Calculated properties

r2SCAN on HSE06 geometries gives La on Hf's site next to W on Hf's site in monoclinic HfO2 (P21/c) (charge 0, spin 1/2, about C1 symmetry, nucleus: O with 3 Hf at 2.09 to 2.39 Å, 1 W at 2.17 Å and 1 O at 2.32 Å, 2.17 Å from the atom with the most spin) a local spin population from Voronoi analysis of 0.026 electrons.

DD-PBE0 on HSE06 geometries gives a native C interstitial paired with a vanadium-for-Si substitution in 4H-silicon carbide (P6₃mc, no. 186) (4H polytype, charge +2, spin 1/2, on the quasi-cubic site of Si, about Cs symmetry, nucleus: V with 5 C at 1.78 to 2.13 Å and 3 Si at 2.47 to 2.56 Å, part of the defect and with the most spin) a local spin population from Voronoi analysis of 0.366 electrons.